DFT results

Crystal, Symmetry, Case, Method, Result, experiment
ZnK2GeS4, I-4, -, r2SCAN+rVV10, atomic volume 24.5 Å³/atom, -
Ag2Pt2Ba, I4/mmm, -, DFT (PBE), formation energy -0.32 eV per atom, -
chalcopyrite CuBSe2, I-42d, -, r2SCAN meta-GGA, net magnetic moment μ 0.00 Bohr magnetons per atom, -
KNb2S4, Pmm2, -, r2SCAN meta-GGA, formation energy -1.45 eV per atom, -
Nb-doped WSe2 (10^20.6 cm⁻³) grown at 1100 °C with an anion share of 0.6, -, -, VASP (PBEsol with hybrid band edges), log₁₀ of the valence-band hole concentration in cm⁻³ 20.60; acceptor ionization energy 0.139 eV; log10 of the solubility limit in cm⁻³ 20.86; chemical-potential supersaturation -0.171 eV, -
Nb5Ti5Ge6, P-6, -, DFT (PBEsol), crystal density 7.34 g/cc; DOS at E_F 0.81 per eV per atom, -
IrOs3Zr2, P63/mmc, O in an interstitial position (O(i)), r2SCAN meta-GGA, E_b of one added O atom 1.30 eV; change in cell volume induced by one extra oxygen atom 7.8 Å^3; net cell magnetic moment change ΔM for one added O atom 0.00 Bohr magnetons, -
HfW, Pm-3m, -, DFT (PBE), atomic volume 18.6 Å³/atom, -
+0.51%-strained InP with Zn doping of 1.1×10¹⁵ cm⁻³, -, -, effective-mass theory with HSE06 parameters and dopant level, BE 36.9 meV; root-mean-square radius √⟨r²⟩ 2.72 nm, -
GaRh3La2, R-3m, -, r2SCAN+rVV10, atomic volume 18.8 Å³/atom, -
Al2Co2ZnO7, R3m, -, r2SCAN meta-GGA, formation energy -2.13 eV per atom, -
MgK2Te2, Ibam, Sb on the Te site (Sb(Te)), "r2SCAN+rVV10, against HSE06's band edges", "donor CTL below the CB minimum 2.86 eV; E_A − E_V 1.58 eV; trap depth of the deepest defect level, relative to the nearest band edge 1.58 eV", -
tin(IV) fluoride, I4/mmm, -, HSE06 hybrid DFT, calculated energy gap 5.67 eV, -
Ni2Ta9S6, P-62m, -, r2SCAN meta-GGA, crystal density 10.66 g/cc; formation energy ΔE_cp relative to the most competing phases -23 meV atom⁻¹; cohesive energy 6.65 eV per atom; DOS at E_F 0.33 per eV per atom, -
bismuth chloride, R-3, -, HSE06+D3, net magnetic moment μ 0.00 Bohr magnetons per atom, -
A-type CoSi2/Si with P on 1/3 of the sites in plane 1 at a doping level of 2.5 × 10²⁰/cm³, -, -, DFT (PBE), interfacial separation energy 2.20 J/m^2, -
Al4Cu7Zr2Y2, Cmm2, -, r2SCAN meta-GGA, net magnetic moment μ 0.00 Bohr magnetons per atom, -
Cu3Rh5, R-3m, -, r2SCAN meta-GGA, atomic volume 13.0 Å³/atom, -
AlPdBa(001) slab, P4/nmm, -, r2SCAN+rVV10, workfunction 2.16 eV, -
Ta4ZrB10, P6/mmm, -, r2SCAN meta-GGA, formation energy -0.76 eV per atom, -
Fe2CuS6(010) slab, Pmn21, nonmagnetic calculation, r2SCAN+rVV10, workfunction 5.23 eV, -
Ni2Er2I, Cmmm, -, r2SCAN meta-GGA, atomic volume 21.1 Å³/atom, -
YCBr, C2/m, -, r2SCAN+D4, interlayer sliding barrier 0.66 meV/Å^2; sliding energy barrier (higher value if there are two interlayer gaps) 0.66 meV/Å^2, -
thallium nitrite, Amm2, -, r2SCAN+rVV10, crystal density 6.44 g/cc; formation energy ΔE_cp relative to the most competing phases 165 meV atom⁻¹; cohesive energy 3.67 eV per atom, TlNO2 (Pm-3m): density 5.7 g/cm³ (298 K)